Computed values

Crystal	Symmetry	Case	Functional	Remark	Result
zircon (ZrSiO4)	-	O vacancy neighboring O-site N (VO–NO), charge +3, atom: N with 1 O at 1.56 Å, 1 Si at 1.81 Å and 2 Zr at 2.25 to 2.38 Å, part of the defect	HSE06 ΔSCF on r2SCAN geometries	such values missed their lab check	ΔE_B(N 1s) relative to N_O (q = -1) 5.30 eV
cubic ordered Mg0.75Cd0.25Te	P-43m	Mg-site Sn (SnMg), ordered alloy	DD-RSH-CAM	-	distance between Sn and its nearest neighbor Te in the +2 charge state 2.76 angstrom; off-center displacement of Sn (charge state +2) 0.01 angstrom; distance between Sn and its nearest neighbor Te in the 0 charge state 3.06 angstrom; off-center displacement of Sn (charge state 0) 0.04 angstrom; distance between Sn and its nearest neighbor Te in the -1 charge state 3.02 angstrom; off-center displacement of Sn (charge state -1) 1.14 angstrom
PF(a) → F(a) + P(a) dissociation step on the Al/Ru-terminated RuAl(110) facet	-	-	harmonic transition-state theory on r2SCAN+rVV10//rev-vdW-DF2	the same calculation in rev-vdW-DF2 missed its lab check on barriers; the slab's lower magnetic state isn't used	log10 k_fwd (s⁻¹) at 200 °C 11.2; log10 k_fwd (s⁻¹) at 300 °C 11.4; log10 k_fwd (s⁻¹) at 400 °C 11.5; log10 of the backward rate constant in site⁻¹ s⁻¹ at 300 °C and unit coverages 6.3
acetylacetone (enol) adsorbed on β-Si3N4(0001) with 6.0 Si-H and 6.0 NH per nm²	-	coverage 0.67 per nm², intact	rev-vdW-DF2//r2SCAN+rVV10	not checked against measurements	adsorption energy E_ads (negative = exothermic) -0.52 eV